We ran r²SCAN on La₂Ir₃PdSn₄ (#115) and found that its lightness (L*) is 73, its a* is 0.00, its b* is 4 and its C* is 4.
We ran r²SCAN on Sc₄CoNi₂Pt (#166) and found that its density of states at the Fermi level is 0.46 per eV per atom.
We ran r²SCAN+U on Sr₂CrO₄ (#11) and found that its density of states effective mass for electrons is 11 mₑ, its 300 K effective density of conduction-band states NC is 9.3e+20 cm⁻³, its energy difference from the first conduction band to the next with the same spin is 0.32 eV, its hole eff. mass is 4.9 mₑ, its hole DOS effective mass is 5.4 mₑ and its effective DOS Nv (T = 300 K) is 3.2e+20 cm⁻³.
We ran r²SCAN on MgPtSbO₆ (#163) and found that its maximum ρλ over the transport axes is 49.8 ×10⁻¹⁶ Ω m² and its charge-current spin polarization Pj is -99 %.